DFT results

According to DFT (PBEsol), tantalum chromium aluminum carbide (TaCr₂AlC₂) [P6₃/mmc] has a wavenumber of the lowest-lying optical phonon at the Brillouin zone centre (negative if imaginary) of 50.36 cm^-1. According to DFT (PBEsol), cesium thallium cadmium antimonide (CsTlCd₂Sb₂) [P-3m1] has a wavenumber of the lowest-lying optical phonon at the Brillouin zone centre (negative if imaginary) of 44.46 cm^-1. According to DFT (PBEsol), Sr₂SiCN₄ [C2/m] has a wavenumber of the lowest-lying optical phonon at the Brillouin zone centre (negative if imaginary) of 104.1 cm^-1, an average high-frequency dielectric constant of 4.019 and a polarization-averaged long-wavelength refractive index of 2.005. According to MACE-MPA-0 (machine-learned potential), intermetallic MoRu₂Co [Cmcm] has a wavenumber of the lowest-lying optical phonon at the Brillouin zone centre (negative if imaginary) of 92.59 cm^-1.